Simulation summary

Calculations on chlorine substituting for selenium in F2Mn2OSe2Sr2 (space group I4/mmm, tetragonal) (1 of 8 replaced) with MS1 yield a calculated largest gap near E_F of 1.292 eV and a calculated ε(lowest unoccupied) − ε(highest occupied) of 0.000 eV.
Calculations on a neutral missing cesium atom in cesium sodium manganese hydride (Cs2NaMnH6) (space group P-3m1, trigonal) (calculated in a cell of 30 atoms) with MS2 yield a total magnetic moment per cell of 7 μB and a largest local magnetic moment (spin contribution) of 2.312 μB.